When Cs2SrBrCl3 (Immm) is calculated with r²SCAN+rVV10, the splitting of the top two valence bands is 0.00 eV.

We ran hybrid DFT (HSE06) on SrPd(PO4)2 (P-3) and found that its theoretical band gap is 3.3 eV.

When Tl2TcBrCl6 (P1) is calculated with r²SCAN+rVV10, the VB effective density of states at 300 K is 2.3e+20 cm^-3, the E(VB) − E(VB−1) in the spin channel of the valence-band maximum is 0.61 eV and the absolute energy difference between the majority- and minority-spin VBMs is 0.26 eV.

When YCoGe2 (Cmcm) is calculated with DFT (r2SCAN), the Vzz(Y) is 2.78 ×10²¹ V/m², the quadrupole asymmetry parameter for yttrium is 0.32, the Vzz(Co) is 0.46 ×10²¹ V/m², the quadrupole asymmetry parameter for cobalt is 0.13, the Co NQCC (absolute value) is 4.71 MHz and the max. NQR freq. (Co) is 1.01 MHz.